Simulation summary

compound, symmetry, system, theory, remark, result
Hf3ZrSe6Te2, P2/m, -, mBEEF, -, DOS within ~0.4 eV of EF 0.150 states/eV per atom
InCa₃O, Pm3̄m, -, r2SCAN+D3(BJ), -, DOS within ~0.4 eV of EF 0.504 states/eV per atom
Ba2SrCu3O6, C2/m, +0.8% biaxial strain in the (100) plane, HSE06 hybrid DFT, -, DOS within ~0.4 eV of EF 0.150 states/eV per atom; strain energy Es 1.294 meV atom⁻¹; half-trace of the in-plane stress tensor (compression negative) 1.779 GPa
PtTiGe, P6̄m2, -, HSE06 hybrid DFT, -, DOS within ~0.4 eV of EF 0.298 states/eV per atom
TiZr₂Cu₃N₆, C2/m, -, TASK, -, DOS within ~0.4 eV of EF 0.595 states/eV per atom
Y₁₀PN, P2/m, -, r2SCAN meta-GGA, -, DOS within ~0.4 eV of EF 1.183 states/eV per atom; shear modulus (VRH average) 23.85 GPa; polycrystalline Young's modulus (Hill) 61.21 GPa; maximum zone-centre vibrational frequency of the computational cell 388.7 1/cm; excess enthalpy over a mechanical mixture of R3̄m Y₅N and R3̄m Y₅P 21.12 meV atom⁻¹; Poisson's ratio (Voigt–Reuss–Hill average) 0.283
Hf₄SbAs₃Bi₄, I4mm, -, r2SCAN meta-GGA, doubtful, DOS within ~0.4 eV of EF 0.190 states/eV per atom
Ag₂Ge, P1̄, -, HSE06 hybrid DFT, -, DOS within ~0.4 eV of EF 0.280 states/eV per atom